First-principles data

4H hexagonal BaSnO3, stress-free / HSE06 on r2SCAN+rVV10 geometries (remark: not checked against measurements; the 4H hexagonal cell's phonons weren't tested) / E$_{rel}$ (perovskite reference) 346.1 meV per formula unit
ilmenite-structured SrCeO$_{3}$, at zero stress / LDA (remark: not checked against measurements; the ilmenite-type cell's phonons weren't tested) / E$_{rel}$ (perovskite reference) 159.0 meV per formula unit
ilmenite-structured NdGaO$_{3}$, at zero stress / GGA-PBEsol (remark: not checked against measurements; the ilmenite-type cell's phonons weren't tested) / E$_{rel}$ (perovskite reference) 953.4 meV per formula unit
ilmenite-structured PrAlO$_{3}$, at zero stress / HSE06 on r2SCAN+rVV10 geometries (remark: not checked against measurements; the ilmenite-type cell's phonons weren't tested) / E$_{rel}$ (perovskite reference) 1356.6 meV per formula unit
PbSnO$_{3}$ crystallized as a defect pyrochlore, at zero stress / r2SCAN+rVV10 (remark: not checked against measurements; the defect-pyrochlore cell's phonons weren't tested) / E$_{rel}$ (perovskite reference) 353.3 meV per formula unit